First-principles data

According to vdW-DF3-opt2, NaLiZnPbSe4 (Pc) has a formation energy of -0.64 eV per atom.